First-principles data

## amorphous oxide with a metal composition of In:Ga:Zn = 3:2:1, H atom (neighbours Ga at 1.65 Å (which has 3 O), Zn at 1.83 Å (3 O); nearest O at 2.57 and 2.65 Å) at an O vacancy holding two H (charge +2; as one H on metal and a hydroxyl; the missing O was bonded to 2 In, 1 Ga and 1 Zn; nearest metals Zn at 1.8 Å, Ga at 1.9 Å, In at 2.8 Å, In at 2.8 Å and In at 3.2 Å)
LAK on r2SCAN geometries results
remark: such values missed their lab check, which had only other elements; a learned potential made the glass
²H NMR quadrupolar coupling parameter C_Q: 0.078 MHz
quadrupole asymmetry parameter η: 0.11